Calculated properties

ordered NbS$_{0.5}$Se$_{1.5}$ in P$\bar{6}$m2, N$_{\mathrm{i}}^{0}$, 36-atom simulation cell, with respect to the elemental phases
functional: rVV10
ΔE$_{f}$: 0.83 eV

MnSn$_{2}$SbO$_{8}$ in Cmmm, Sb$_{\mathrm{Sn}}^{0}$, 24-atom simulation cell, with respect to the elemental phases
functional: r²SCAN
remark: doubtful
ΔE$_{f}$: 1.17 eV

RuRh$_{5}$Pd$_{2}$ in I4/mmm, Rh$_{\mathrm{Pd}}^{0}$, 32-atom simulation cell, with respect to the elemental phases
functional: MACE-MPA-0 (machine-learned potential)
ΔE$_{f}$: 0.05 eV

Ga$_{5}$AlSb$_{6}$ in Pm, Vac$_{\mathrm{Sb}}^{0}$ (site 6 of 6), 24-atom simulation cell, with respect to the elemental phases
functional: HSE06
remark: doubtful: it includes the strain energy of another functional's geometry
ΔE$_{f}$: 3.34 eV

Cs2CaH4 in I4/mmm, neutral Ca interstitial, 35-atom cell, from the pure elements
functional: r²SCAN
ΔE$_{f}$: 2.73 eV

PtSSe in P3m1, Se$_{\mathrm{Pt}}^{0}$ (next to 6 S), 36-atom simulation cell, with respect to the elemental phases
functional: SevenNet-0 (machine-learned potential)
remark: doubtful: it includes the strain energy of another functional's geometry
ΔE$_{f}$: 2.09 eV

ordered Cd$_{0.2}$Zn$_{0.8}$Se$_{0.2}$Te$_{0.8}$ in Cm, Vac$_{\mathrm{Te}}^{0}$ (site 1 of 4), 30-atom simulation cell, with respect to the elemental phases
functional: r²SCAN+SOC
remark: doubtful: it includes the strain energy of another functional's geometry
ΔE$_{f}$: 3.17 eV

TaNbAgS$_{4}$, Vac$_{\mathrm{Ta}}^{0}$ in a sheet, 28-atom simulation cell, with respect to the elemental phases
functional: HSE06
remark: doubtful: it includes the strain energy of another functional's geometry
ΔE$_{f}$: 5.52 eV

Ca$_{2}$Rh$_{4}$Sn$_{3}$Sb in P$\bar{4}$m2, Vac$_{\mathrm{Sn}}^{0}$ (4-fold site), 30-atom simulation cell, with respect to the elemental phases
functional: rSCAN
remark: doubtful: it includes the strain energy of another functional's geometry
ΔE$_{f}$: 1.59 eV

Y$_{3}$ZrIr$_{8}$ in Cm, Vac$_{\mathrm{Y}}^{0}$ (next to 12 Ir, 1 Y and 3 Zr), 36-atom simulation cell, with respect to the elemental phases
functional: r²SCAN+SOC
remark: doubtful: it includes the strain energy of another functional's geometry
ΔE$_{f}$: 3.36 eV

YMnRuC$_{2}$ in I$\bar{4}$m2, Vac$_{\mathrm{Y}}^{0}$, 25-atom simulation cell, with respect to the elemental phases
functional: HSE06
remark: doubtful: it includes the strain energy of another functional's geometry
ΔE$_{f}$: 2.49 eV

K$_{2}$AcLaS$_{4}$ in P2/m, Cu$_{\mathrm{i}}^{0}$, 32-atom simulation cell, with respect to the elemental phases
functional: r²SCAN+D4
ΔE$_{f}$: 2.46 eV

Au2Ni3Sn2 in R-3m, neutral Ni vacancy (14-fold site), 28-atom cell, from the pure elements
functional: r²SCAN
ΔE$_{f}$: -0.05 eV

GeSi$_{5}$ in P6$_{3}$mc, Si$_{\mathrm{Ge}}^{0}$, 48-atom simulation cell, Ge-rich chemical potentials
functional: PET-OMat-S (machine-learned potential)
ΔE$_{f}$: -0.09 eV

ScRuGa5 in P4/mmm, neutral O interstitial, 28-atom cell, from the pure elements
functional: r²SCAN
ΔE$_{f}$: -2.42 eV

MgZnS2 in I-42d, neutral Mg-on-Zn antisite, 32-atom cell, from the pure elements
functional: HSE06
remark: doubtful: it includes the strain energy of another functional's geometry
ΔE$_{f}$: -1.17 eV